Calculated properties

- Ti(SiH₃)Cl₂⁺ (rearranged) + Cl + 2e⁻ channel in the electron ionization of gas-phase Ti(SiH₃)Cl₃: B2GP-PLYP-D3(BJ)//ωB97X-D3(BJ) (remark: not checked against measurements) thermochemical threshold energy at 0 K 12.18 eV
- gas-phase ion-pair formation e⁻ + MoCp(allyl)(CO)2 → MoCp(allyl)(CO)⁻ + CO⁺ + e⁻: B2GP-PLYP-D3(BJ)//ωB97X-D3(BJ) (remark: not checked against measurements) thermochemical threshold energy at 0 K 14.96 eV
- gas-phase DEA reaction POCl + e⁻ → PO⁻ + Cl: CCSD(T)//ωB97X-D3(BJ) (remark: not checked against measurements) thermochemical threshold energy at 0 K 2.63 eV
- gas-phase dissociative electron attachment e⁻ + SiEt(NMe2)3 → Si(NMe2)3 + C2H5⁻: PBE0-D3(BJ)//ωB97X-D3(BJ) (remark: not checked against measurements) thermochemical threshold energy at 0 K 3.94 eV
- the gas-phase dissociative electron attachment e⁻ + Si(OH)(OEt) → Si(OH) + OEt⁻: PBE0-D3(BJ)//ωB97X-D3(BJ) (remark: not checked against measurements) thermochemical threshold energy at 0 K 3.08 eV
- dissociative electron attachment to gas-phase SiH₂(NSi₂H₆) forming NSi₂H₆⁻ and SiH₂: CCSD(T)//ωB97X-D3(BJ) (remark: not checked against measurements) thermochemical threshold energy at 0 K 0.71 eV
- the gas-phase ion-pair formation e⁻ + CuCp(PMe3) → Cu(PMe3)⁺ + Cp⁻ + e⁻: ωB97M-V//ωB97X-D3(BJ) (remark: not checked against measurements) thermochemical threshold energy at 0 K 6.96 eV
- gas-phase dissociative electron attachment e⁻ + RuCpH(CO)2 → RuCp(CO)2⁻ + H: ωB97M-V//ωB97X-D3(BJ) (remark: not checked against measurements) thermochemical threshold energy at 0 K 1.44 eV
- dipolar dissociation (DD) channel e⁻ + CF₃OCF=CF₂ → F⁻ + [CF₂OCFCF₂]⁺ + e⁻ (gas phase), parent molecule: perfluoro(methyl vinyl ether): CCSD(T)//ωB97X-D3(BJ) (remark: not checked against measurements) thermochemical threshold energy at 0 K 10.18 eV
- gas-phase ion-pair formation e⁻ + GaCl(NMe2) → GaCl⁻ + NMe2⁺ + e⁻: r2SCAN-D4//ωB97X-D3(BJ) (remark: not checked against measurements; a ground state's spin is unsure; the ion is taken intact, though it has a lower isomer) thermochemical threshold energy at 0 K 9.13 eV
- the gas-phase dissociative electron attachment e⁻ + NbBr5 → NbBr4 + Br⁻: PBE0-D3(BJ)//ωB97X-D3(BJ) (remark: not checked against measurements) thermochemical threshold energy at 0 K -1.07 eV
- the gas-phase dissociative electron attachment e⁻ + ZrCl → Zr⁻ + Cl: r2SCAN-D4//ωB97X-D3(BJ) (remark: not checked against measurements; a ground state's spin is unsure; an atom's spin-orbit lowering may be too small) thermochemical threshold energy at 0 K 4.42 eV